crystal  space group  system  method  result
AlTiTaO$_6$  P4$_2$nm, no. 102  $\mathrm{Ta_{Al}}^{0}$ defect, pure-element reservoirs, 36-atom supercell  PET-OMat-S+D3(BJ) (machine-learned potential)  formation enthalpy 1.47 eV
Ni$_3$Ag$_7$Cu$_2$Sn$_4$  Pm, no. 6  $\mathrm{Pt_{Cu}}$ defect (next to 4 Ag, 4 Ni and 4 Sn), substituted fraction x = 1/4  WC  DOS within ~0.4 eV of E$_F$ 0.442 states/eV per atom
Zr$_4$CO  Pnc2, no. 30  $\mathrm{O_{i}}^{0}$ defect, 24-atom simulation cell  DFT (r2SCAN)  largest host-atom relaxation distance 0.045 Å
Pt$_5$In  P$\bar{6}$2m, no. 189  $\mathrm{Fe_{Pt}}$ defect (next to 2 In and 10 Pt), substituted fraction x = 1/30  hybrid DFT (HSE06)  DOS within ~0.4 eV of E$_F$ 0.564 states/eV per atom; spin polarization around the Fermi energy -28.15 %; cell spin magnetic moment 9.88 Bohr magnetons; maximum spin magnetic moment on a single atom 3.825 Bohr magnetons